Relaxed structures from a DFT study of the gas-phase protolysis SiCl(CH3)3 + CH3C(O)OH → SiCl(CH3)2(OC(CH3)(O)) + CH4

They can include metastable forms and fragments. Learned potentials proposed many of the starting structures.

A free molecule (4 C, 1 Cl, 9 H, 2 O and 1 Si atoms, singlet), relaxed in ωB97X-D3(BJ):
17
pbc="F F F"
C 1.099 0.571 -2.664
H 0.476 0.919 -3.497
H 1.593 -0.376 -2.928
H 1.89 1.304 -2.447
C 0.253 0.368 -1.436
O -0.942 0.554 -1.372
O 0.968 -0.055 -0.376
Si 0.182 -0.342 1.096
C -0.511 1.221 1.793
H -1.344 1.579 1.171
H 0.263 2.002 1.837
H -0.877 1.046 2.817
C -1.014 -1.742 0.947
H -0.522 -2.628 0.516
H -1.397 -2.016 1.943
H -1.859 -1.455 0.306
Cl 1.743 -0.95 2.293
